At the PET-OMat-S (machine-learned potential) level, tetragonal NiPt5GeSi2 (I-4m2, No. 119) (remark: without LO-TO splitting) shows a highest optical phonon frequency at Γ of 380 cm^-1.
According to DFT (PBEsol), the (110) face of tetragonal PdMoTiHf (P4mm, No. 99) (9.1 Å film) has an electronic density of states near the Fermi level (within about 0.2 eV) of 1.049 states/eV per atom.
According to HSE06 hybrid DFT, Lu replacing Ca (Lu(Ca)) in triclinic CaGe2O5 (P-1, No. 2) (1 in 4) has a calculated largest energy gap near the Fermi level of 4.102 eV and a calculated HOMO-LUMO energy gap ΔEHL of 0.000 eV.
According to HSE06 hybrid DFT, tetragonal AlRu2Ta3 (P4/mmm, No. 123) (remark: doubtful: it includes the strain energy of another functional's geometry) has an E_form of -0.39 eV/atom.
At the rVV10 level, a sheet of BeTlSbCl6 (P3) (1 layer) (remark: doubtful) shows an electron affinity χ of 2.00 eV.
At the r2SCAN meta-GGA level, Bi replacing Te (Bi(Te)) in orthorhombic HgCd2Se2Te (Imm2, No. 44) (1 in 5) shows an a-axis lattice constant of 4.481 Å, a unit cell dimension b of 4.369 Å, a lattice parameter c of 19.10 Å, an average distance from the dopant site to its 4 nearest neighbors of 2.826 Å and a relative change in volume per atom of 0.356 %.
According to HSE06 hybrid DFT, trigonal InKBr3 (P-3, No. 147) has a calculated largest energy gap near the Fermi level of 3.408 eV and a calculated HOMO-LUMO energy gap ΔEHL of 3.408 eV.
At the PET-OMat-S (machine-learned potential) level, BaRh2In (R-3m) shows an elastic stiffness coefficient c44 of 9.66 GPa, a νH of 0.332, a polycrystalline P-wave velocity of 3.534 km/s, an aggregate shear-wave velocity VS of 1.771 km/s and a Debye temperature from elastic wave velocities of 197.8 K.
According to r2SCAN meta-GGA, the (010) face of triclinic CdLiCsO2 (P-1, No. 2) (11.2 Å film) has a surface energy σ of 0.57 J/m2.
According to DFT-LDA, the (10-10) face of trigonal AgMgCl3 (P-31m, No. 162) (22.7 Å film) (remark: doubtful: it includes the strain energy of another functional's geometry) has a surface energy σ of 0.46 J/m2.
According to r2SCAN meta-GGA, a neutral missing Ti atom (v(Ti)) (next to 6 Al, 6 Pd and 2 Ti) in rhombohedral Al2Pd2Ti3 (R-3m, No. 166) (28-atom cell) has an average displacement of first-nearest-neighbor atoms away from the defect site of -0.018 Å and a greatest distance moved by any host atom of 0.282 Å.
At the r2SCAN meta-GGA level, Al replacing Ti (Al(Ti)) in tetragonal TiCu2Ag2S4 (I-42m, No. 121) (1 in 4) shows an a-axis lattice constant of 5.519 Å, a lattice parameter c of 11.75 Å, an average distance from the dopant site to its 4 nearest neighbors of 2.278 Å and a relative change in volume per atom of 0.184 %.